{"formula": "scandium(III) telluride (Sc2Te3)", "sg": "C2/c", "case": "at p = 2 GPa", "xc": "r²SCAN", "largest Te–ligand distance in the first coordination shell [Å]": 2.908, "dilatation ΔV/V [%]": -4.332}
{"formula": "CdMg3S2Te2", "sg": "Pm", "case": "+1.5% biaxial strain in the (001) plane", "xc": "r²SCAN", "largest Te–ligand distance in the first coordination shell [Å]": 2.810, "lattice strain Δd/d0 of the (001) planes [%]": -1.118}
{"formula": "BeZnSeTe", "sg": "Pmm2", "case": "+3.6% uniaxial strain along [001]", "xc": "r²SCAN", "largest Te–ligand distance in the first coordination shell [Å]": 2.611, "average lateral strain [%]": -1.134}
{"formula": "monoclinic gallium(II) telluride", "sg": "C2/m", "case": "+3% axial strain in the [010] direction", "xc": "r²SCAN+D3(BJ)", "largest Te–ligand distance in the first coordination shell [Å]": 2.701, "average lateral strain [%]": -0.922}
{"formula": "Ag1 Au1 N4 Te2", "sg": "P-1", "case": "+0.75% axial strain in the [010] direction", "xc": "HSE06+D3", "largest Te–ligand distance in the first coordination shell [Å]": 2.680, "average lateral strain [%]": -0.405}
{"formula": "Ge2 Pt2 S1 Te1", "sg": "P21", "case": "at p = 20 GPa", "xc": "r²SCAN", "largest Te–ligand distance in the first coordination shell [Å]": 2.541, "dilatation ΔV/V [%]": -10.93}
{"formula": "Ga1 In1 S1 Te2", "sg": "Cc", "case": "(001) biaxial strain, ε = -0.5%", "xc": "r²SCAN", "largest Te–ligand distance in the first coordination shell [Å]": 2.856, "lattice strain Δd/d0 of the (001) planes [%]": 0.163}
{"formula": "Si2 Te1", "sg": "Cmcm", "case": "at p = 4 GPa", "xc": "r²SCAN+rVV10", "largest Te–ligand distance in the first coordination shell [Å]": 2.505, "dilatation ΔV/V [%]": -7.889}
{"formula": "Cd4 Hg2 S3 Se2 Te1", "sg": "Cm", "case": "(001) biaxial strain, ε = -3.6%", "xc": "r²SCAN", "largest Te–ligand distance in the first coordination shell [Å]": 2.792, "lattice strain Δd/d0 of the (001) planes [%]": 3.227}
{"formula": "Ga2 Se1 Te2", "sg": "Imm2", "case": "at p = 4 GPa", "xc": "r²SCAN", "largest Te–ligand distance in the first coordination shell [Å]": 2.626, "dilatation ΔV/V [%]": -10.56}
{"formula": "platinum telluride (PtTe5)", "sg": "Cmmm", "case": "at p = 3 GPa", "xc": "r²SCAN+rVV10", "largest Te–ligand distance in the first coordination shell [Å]": 3.255, "dilatation ΔV/V [%]": -6.877}
{"formula": "AuGeTe4", "sg": "C2/m", "case": "+2.4% biaxial strain in the (010) plane", "xc": "GGA-PBEsol", "remark": "doubtful", "largest Te–ligand distance in the first coordination shell [Å]": 3.402}
{"formula": "Hg1 Se1 Te4 Zn4", "sg": "Cm", "case": "(001) biaxial strain, ε = +1.5%", "xc": "HSE", "largest Te–ligand distance in the first coordination shell [Å]": 2.836, "lattice strain Δd/d0 of the (001) planes [%]": -1.593}
{"formula": "lanthanum ditelluride (LaTe2)", "sg": "C2/m", "case": "-0.75% axial strain in the [100] direction", "xc": "r²SCAN", "largest Te–ligand distance in the first coordination shell [Å]": 3.347}
{"formula": "MgZn3S2Te2", "sg": "C2", "case": "-0.8% uniaxial strain along [100]", "xc": "HSE", "largest Te–ligand distance in the first coordination shell [Å]": 2.762, "average lateral strain [%]": 0.267}
{"formula": "cadmium zinc telluride (CdZn2Te3)", "sg": "Cc", "case": "(001) biaxial strain, ε = +0.75%", "xc": "r²SCAN", "largest Te–ligand distance in the first coordination shell [Å]": 2.841, "lattice strain Δd/d0 of the (001) planes [%]": -0.493}
{"formula": "Cd3ZnSe3Te", "sg": "Cm", "case": "+0.75% uniaxial strain along [100]", "xc": "HSE", "largest Te–ligand distance in the first coordination shell [Å]": 2.811, "average lateral strain [%]": -0.249}
{"formula": "Cd3ZnTe4", "sg": "Amm2", "case": "-3% uniaxial strain along [100]", "xc": "HSE", "largest Te–ligand distance in the first coordination shell [Å]": 2.852, "average lateral strain [%]": 0.918}
{"formula": "nickel telluride (Ni2Te)", "sg": "Cmcm", "case": "(010) biaxial strain, ε = +1.5%", "xc": "r²SCAN+rVV10", "largest Te–ligand distance in the first coordination shell [Å]": 2.477, "lattice strain Δd/d0 of the (010) planes [%]": -1.698}
{"formula": "Ba4 Se1 Te3", "sg": "Pmmm", "case": "(001) biaxial strain, ε = -1.6%", "xc": "r²SCAN", "largest Te–ligand distance in the first coordination shell [Å]": 3.566, "lattice strain Δd/d0 of the (001) planes [%]": 1.184}
{"formula": "copper tin telluride (Cu2SnTe3)", "sg": "Imm2", "case": "at p = 4.5 GPa", "xc": "r²SCAN", "largest Te–ligand distance in the first coordination shell [Å]": 2.806, "dilatation ΔV/V [%]": -7.073}